We ran TASK on r2SCAN geometries on the F-43m SiGe host with gallium incorporated at 3.12% of the silicon lattice positions (7.3×10²⁰ cm⁻³) (atomically ordered alloy, neutral dopants on a regular lattice, r2SCAN cell of the dopant-free crystal, SOC off) (remark: not checked against measurements) and found that its rigid-band EV − EF of the undoped host at the same hole density is 0.329 eV and its DOS at the Fermi level in the rigid-band approximation (undoped host, same hole density) is 3.6e+21 per eV per cm³.
When 2H-stacked WSe₂ (P63/mmc) in which arsenic substitutes for 2.08% of the selenium atoms (impurity density 6.7×10²⁰ cm⁻³) (layered bulk, neutral dopants in a periodic supercell, undoped r2SCAN+rVV10 lattice parameters, without SOC) is calculated with LAK on r2SCAN+rVV10 geometries (remark: not checked against measurements; the sampled k-points may miss some valleys), the penetration of the Fermi level into the valence band is 0.279 eV and the CBM position above EF is 1.425 eV.